Task: estimate the DFT-LDA result for a (100) slab of Ga₂BAs₃ (space group I4̄m2) (3.8 Å thick film) (remark: doubtful: it includes the strain energy of another functional's geometry).
Answer: surface energy per unit area 0.70 J/m²